Computed values

Crystal	Symmetry	Case	Method	Remark	Result
HfLa₂NiO₆	P2₁/c	-	r2SCAN+U	-	net magnetization 0.00 μB per atom
PbB2O4	P2/c	-	hybrid DFT (HSE06)	-	computed electronic band gap 4.72 eV
Al₁₃Cu₂Ge₂Ni₁₂(2 1 3)	P4/m	NSP calculation	DFT (r2SCAN)	-	work function 4.76 eV
As₂MnTh	P3̄m1	-	DFT (r2SCAN)	-	V/N 24.1 Å3/atom
Cs₂Ir₅O₁₀	P2₁/m	-	DFT (r2SCAN)	the magnetic order is undecided	net magnetization 0.02 μB per atom
GeLi₂MgSe₄(0 1 0)	Pmn2₁	against: water	HSE06, as a correction to r2SCAN+rVV10	-	E_vac − E_VBM (HSE06) 6.25 eV; EA (HSE06) 3.40 eV
B2 IrSc(1 1 0)	-	-	DFT (r2SCAN)	-	work function 4.18 eV
MnSnO4	Cmmm	-	hybrid DFT (HSE06)	-	enthalpy of formation -1.60 eV atom⁻¹
Mo₅N₉	P6̄m2	-	DFT (r2SCAN)	-	G-modulus 212 GPa; Young's modulus of elasticity 529 GPa
BaRhSi	P2₁3	-	DFT (r2SCAN)	-	G-modulus 17 GPa; Young's modulus of elasticity 46 GPa
Al₃Cu₂PdRhZn(011̄8)	R3m	-	DFT (r2SCAN)	-	r2SCAN E_ads(H₂, molecular) -0.31 eV
beryllium silicon nitride	Pca2₁	-	DFT (r2SCAN)	-	enthalpy of formation -1.40 eV atom⁻¹